Simulation summary

According to DFT-HSE06, interstitial H (H_i) in boron carbide (Cm, No. 8) (chemical potentials referenced to the elemental phases) (remark: a lower state may be missing; not checked against measurements) has a midgap formation energy of 1.76 eV, an energetically most favorable charge state, Fermi level halfway between VBM and CBM of 1 e, a formation energy E_f of the defect with charge +1 for a Fermi level at the top of the valence band of -0.14 eV and a formation energy E_f of the defect with charge -1 for a Fermi level at the top of the valence band of 4.36 eV.
At the r2SCAN with HSE06 band edges level, F substituting for O (F_O) in ordered Hf0.5Zr0.5O2 (Cmmm, No. 65) (at the 4g Wyckoff position with 1 Hf and 2 Zr nearest neighbors averaging 2.10 Å, chemical potentials fixed at their pure-element values) (remark: not checked against measurements) shows a midgap formation energy of -0.97 eV and an energetically most favorable charge state, Fermi level halfway between VBM and CBM of 1 e.
At the rev-vdW-DF2 with HSE06 band edges level, O substituting for N (O_N) in silicon carbodiimide nitride (Aea2, No. 41) (at the 8b position with 1 carbon neighbors averaging 1.21 Å away, atoms exchanged with the elements in their pure form) (remark: not checked against measurements) shows a midgap formation energy of -0.36 eV and an energetically most favorable charge state, Fermi level halfway between VBM and CBM of 0.00 e.
According to r2SCAN+rVV10 with HSE06 band edges, Re substituting for In (Re_In) in zinc-blende indium phosphide (F-43m, No. 216) (chemical potentials referenced to the elemental phases) (remark: not checked against measurements) has a midgap formation energy of 2.40 eV and an energetically most favorable charge state, Fermi level halfway between VBM and CBM of 0.00 e.
According to DFT-HSE06, interstitial H (H_i) in wurtzite gallium nitride (chemical potentials referenced to the elemental phases) (remark: not checked against measurements) has a midgap formation energy of 0.97 eV, an energetically most favorable charge state, Fermi level halfway between VBM and CBM of 1 e, a formation energy E_f of the defect with charge +1 for a Fermi level at the top of the valence band of -0.64 eV and a formation energy E_f of the defect with charge -1 for a Fermi level at the top of the valence band of 5.03 eV.
According to r2SCAN+rVV10 with HSE06 band edges, interstitial P (P_i) in trigonal tellurium (P3_121, No. 152) (chemical potentials referenced to the elemental phases) (remark: an unsure finite-size correction; a lower state may be missing; not checked against measurements) has a midgap formation energy of 2.10 eV and an energetically most favorable charge state, Fermi level halfway between VBM and CBM of 1 e.
At the rev-vdW-DF2 with HSE06 band edges level, P substituting for Mo (P_Mo) in 3R-molybdenum disulfide (R3m, No. 160) (chemical potentials referenced to the elemental phases) (remark: not checked against measurements) shows a midgap formation energy of 4.76 eV and an energetically most favorable charge state, Fermi level halfway between VBM and CBM of -1 e.
According to r2SCAN with HSE06 band edges, Re substituting for C (Re_C) in 4H-silicon carbide (Wyckoff site 2a, coordination number 4 with Si ligands, mean distance 1.89 Å, each chemical potential equal to the energy per atom of the pure element) (remark: not converged with the cell's size; not checked against measurements) has a midgap formation energy of 7.94 eV and an energetically most favorable charge state, Fermi level halfway between VBM and CBM of 1 e.